r2SCAN+U gives monoclinic NaTaVO₅ in C2/c a calculated Eg (direct) of 0.99 eV and a calculated E_gap with SO coupling of 0.84 eV.
HSE06 hybrid DFT gives Na2CdUTe4 in P2/m a calculated Eg (direct) of 1.58 eV.
HSE06 hybrid DFT gives orthorhombic FrZnGaF₆ in Imma a calculated Eg (direct) of 6.36 eV, a calculated E_gap with SO coupling of 6.36 eV and a calculated smallest same-k valence-to-conduction gap with SOC of 6.36 eV.
HSE06 hybrid DFT predicts that orthorhombic PdF₄ in Fdd2 has a calculated Eg (direct) of 2.98 eV and a calculated E_gap with SO coupling of 2.98 eV.